- H-covered GaN(000-1) surface, reaction Zn(C2H5)2(g) + H* → ZnC2H5* + C2H6(g) (exchange with a surface group; the molecule's C atom bonds to the surface group's H atom, and the rest of the molecule stays on the surface) at a surface N atom, 3/4 ML H, 1.05 nm² supercell: r2SCAN+rVV10 transition-state interatomic distance of the C–H bond made in the reaction 1.37 angstrom, transition-state interatomic distance of the Zn–C bond broken in the reaction 2.29 angstrom, transition-state interatomic distance of the N–H bond broken in the reaction 1.39 angstrom, lower bound on ν_imag at the transition state 1273 cm^-1